DFT results

Ba2WMoO8 [I-4] was studied in r2SCAN, where its elastic stiffness C11 equals 98.3 GPa, its elastic stiffness C12 equals 56.8 GPa, its elastic stiffness C13 equals 44.8 GPa, its elastic stiffness C33 equals 85.9 GPa, its elastic stiffness C44 equals 28.5 GPa and its elastic stiffness C66 equals 34.9 GPa.
Ca2Pb3(AsO4)3Cl [P63/m] was studied in r2SCAN, where its elastic stiffness C11 equals 98.9 GPa, its elastic stiffness C12 equals 35.4 GPa, its elastic stiffness C13 equals 53.5 GPa, its elastic stiffness C33 equals 134 GPa and its elastic stiffness C44 equals 23.7 GPa.
Hf6IrAs2 [P-62m] was studied in r2SCAN, where its elastic stiffness C11 equals 246 GPa, its elastic stiffness C12 equals 107 GPa, its elastic stiffness C13 equals 101 GPa, its elastic stiffness C33 equals 231 GPa and its elastic stiffness C44 equals 103 GPa.
YVGe [P4/nmm] was studied in r2SCAN, where its elastic stiffness C11 equals 156 GPa, its elastic stiffness C12 equals 101 GPa, its elastic stiffness C13 equals 60.4 GPa, its elastic stiffness C33 equals 161 GPa, its elastic stiffness C44 equals 73.5 GPa and its elastic stiffness C66 equals 104 GPa.
SeF [P1] was studied in r2SCAN+rVV10, where its elastic stiffness C11 equals 47.8 GPa, its elastic stiffness C12 equals 6.3 GPa, its elastic stiffness C13 equals 7.5 GPa, its elastic stiffness C22 equals 20.9 GPa, its elastic stiffness C23 equals 7.9 GPa and its elastic stiffness C33 equals 17.2 GPa.
Within r2SCAN, Mg2ZnAl [Amm2] is found to have an elastic stiffness C44 of 22.5 GPa, an elastic stiffness C55 of 38.5 GPa and an elastic stiffness C66 of 32.4 GPa.
La2Pd5Ge [I4mm] was studied in r2SCAN, where its elastic stiffness C11 equals 104 GPa, its elastic stiffness C12 equals 101 GPa, its elastic stiffness C13 equals 46.4 GPa, its elastic stiffness C33 equals 112 GPa, its elastic stiffness C44 equals 15.7 GPa and its elastic stiffness C66 equals 28.1 GPa.
Within r2SCAN+U, CaLaFeO4 [I4mm] is found to have an elastic stiffness C11 of 253 GPa, an elastic stiffness C12 of 85.3 GPa, an elastic stiffness C13 of 126 GPa, an elastic stiffness C33 of 232 GPa, an elastic stiffness C44 of 82.8 GPa and an elastic stiffness C66 of 70.5 GPa.
Within r2SCAN, Sc6SbAs2Se3 [C2/m] is found to have an elastic stiffness C44 of 77.3 GPa, an elastic stiffness C55 of 46.5 GPa, an elastic stiffness C66 of 44.3 GPa, an elastic stiffness C15 of 14.0 GPa, an elastic stiffness C25 of -7.0 GPa and an elastic stiffness C35 of -5.3 GPa.
Mg4PdIn3 [P4/mmm] was studied in r2SCAN, where its elastic stiffness C11 equals 83.1 GPa, its elastic stiffness C12 equals 37.9 GPa, its elastic stiffness C13 equals 47.1 GPa, its elastic stiffness C33 equals 68.2 GPa, its elastic stiffness C44 equals 18.5 GPa and its elastic stiffness C66 equals 34.8 GPa.
La3Co4Zn2 [C2/m] was studied in r2SCAN, where its elastic stiffness C44 equals 19.1 GPa, its elastic stiffness C55 equals 17.9 GPa, its elastic stiffness C66 equals 14.0 GPa, its elastic stiffness C15 equals -9.5 GPa, its elastic stiffness C25 equals 7.3 GPa and its elastic stiffness C35 equals 17.9 GPa.
Within r2SCAN, Ti2Rh5Sn [Pbam] is found to have an elastic stiffness C44 of 138 GPa, an elastic stiffness C55 of 143 GPa and an elastic stiffness C66 of 76.4 GPa.
Mn6Sn2CN [P4/mmm] was studied in r2SCAN, where its elastic stiffness C11 equals 195 GPa, its elastic stiffness C12 equals 46.0 GPa, its elastic stiffness C13 equals 51.2 GPa, its elastic stiffness C33 equals 204 GPa, its elastic stiffness C44 equals 56.4 GPa and its elastic stiffness C66 equals 48.8 GPa.
YAgO [Cmce] was studied in r2SCAN, where its elastic stiffness C11 equals 73.9 GPa, its elastic stiffness C12 equals 60.8 GPa, its elastic stiffness C13 equals 59.6 GPa, its elastic stiffness C22 equals 180 GPa, its elastic stiffness C23 equals 53.6 GPa and its elastic stiffness C33 equals 180 GPa.
HfOsSi [P-62m] was studied in r2SCAN, where its elastic stiffness C11 equals 420 GPa, its elastic stiffness C12 equals 139 GPa, its elastic stiffness C13 equals 173 GPa, its elastic stiffness C33 equals 323 GPa and its elastic stiffness C44 equals 143 GPa.
Within r2SCAN, Y3ScAs4 [Cmmm] is found to have an elastic stiffness C11 of 156 GPa, an elastic stiffness C12 of 29.5 GPa, an elastic stiffness C13 of 64.2 GPa, an elastic stiffness C22 of 192 GPa, an elastic stiffness C23 of 29.5 GPa and an elastic stiffness C33 of 156 GPa.
Y6ZnTe3Se2 [C2/m] was studied in r2SCAN+rVV10, where its elastic stiffness C46 equals 20.7 GPa.
Within r2SCAN, Ag8InGa2 [C2/m] is found to have an elastic stiffness C11 of 125 GPa, an elastic stiffness C12 of 86.7 GPa, an elastic stiffness C13 of 65.7 GPa, an elastic stiffness C22 of 111 GPa, an elastic stiffness C23 of 88.1 GPa and an elastic stiffness C33 of 134 GPa.
Within r2SCAN, ScPdAgAl [F-43m] is found to have an elastic stiffness C11 of 150 GPa, an elastic stiffness C12 of 108 GPa and an elastic stiffness C44 of 44.3 GPa.
Within r2SCAN+rVV10, La5BiSe4 [Immm] is found to have an elastic stiffness C44 of 19.3 GPa, an elastic stiffness C55 of 77.8 GPa and an elastic stiffness C66 of 18.7 GPa.
YZrFe6B4 [Pmmm] was studied in r2SCAN, where its elastic stiffness C44 equals 119 GPa, its elastic stiffness C55 equals 114 GPa and its elastic stiffness C66 equals 109 GPa.
Within r2SCAN, Ca2Au3Zn6 [P-62m] is found to have an elastic stiffness C11 of 97.1 GPa, an elastic stiffness C12 of 58.4 GPa, an elastic stiffness C13 of 58.3 GPa, an elastic stiffness C33 of 83.4 GPa and an elastic stiffness C44 of 22.4 GPa.
Mn2RuIr9 [P4/mmm] was studied in r2SCAN, where its elastic stiffness C11 equals 516 GPa, its elastic stiffness C12 equals 218 GPa, its elastic stiffness C13 equals 209 GPa, its elastic stiffness C33 equals 495 GPa, its elastic stiffness C44 equals 230 GPa and its elastic stiffness C66 equals 254 GPa.
C20H40N4P2 [P-1] was studied in r2SCAN+rVV10, where its elastic stiffness C44 equals 5.4 GPa, its elastic stiffness C55 equals 5.3 GPa, its elastic stiffness C66 equals 4.9 GPa, its elastic stiffness C14 equals 0.7 GPa, its elastic stiffness C15 equals 0.2 GPa and its elastic stiffness C16 equals 0.8 GPa.
Within r2SCAN, Mn2Ge [P-62m] is found to have an elastic stiffness C11 of 217 GPa, an elastic stiffness C12 of 65.6 GPa, an elastic stiffness C13 of 103 GPa, an elastic stiffness C33 of 141 GPa and an elastic stiffness C44 of 88.7 GPa.
Within r2SCAN+U, YFeF6 [R-3] is found to have an elastic stiffness C15 of -5.0 GPa.
HfZr2In3 [Cmmm] was studied in r2SCAN, where its elastic stiffness C44 equals 84.5 GPa, its elastic stiffness C55 equals 84.8 GPa and its elastic stiffness C66 equals 60.9 GPa.
Within r2SCAN, SrZnF6 [P-1] is found to have an elastic stiffness C24 of -0.8 GPa, an elastic stiffness C25 of 7.7 GPa, an elastic stiffness C26 of -1.1 GPa, an elastic stiffness C34 of -8.7 GPa, an elastic stiffness C35 of 10.1 GPa and an elastic stiffness C36 of -4.3 GPa.
Within r2SCAN+rVV10, Hg4CdAs2I4 [P2_1] is found to have an elastic stiffness C44 of 7.6 GPa, an elastic stiffness C55 of 4.6 GPa, an elastic stiffness C66 of 7.3 GPa, an elastic stiffness C15 of 2.4 GPa, an elastic stiffness C25 of 2.0 GPa and an elastic stiffness C35 of -0.9 GPa.
BaCoP [Cmce] was studied in r2SCAN, where its elastic stiffness C44 equals 79.5 GPa, its elastic stiffness C55 equals 16.3 GPa and its elastic stiffness C66 equals 16.3 GPa.
C12H8O3 [P-1] was studied in r2SCAN+rVV10, where its elastic stiffness C44 equals 7.9 GPa, its elastic stiffness C55 equals 15.1 GPa, its elastic stiffness C66 equals 3.8 GPa, its elastic stiffness C14 equals -4.5 GPa, its elastic stiffness C15 equals 2.7 GPa and its elastic stiffness C16 equals -3.0 GPa.
VOF3 [P2_1/c] was studied in r2SCAN+rVV10, where its elastic stiffness C11 equals 76.2 GPa, its elastic stiffness C12 equals 6.2 GPa, its elastic stiffness C13 equals -0.3 GPa, its elastic stiffness C22 equals 72.6 GPa, its elastic stiffness C23 equals 18.6 GPa and its elastic stiffness C33 equals 32.0 GPa.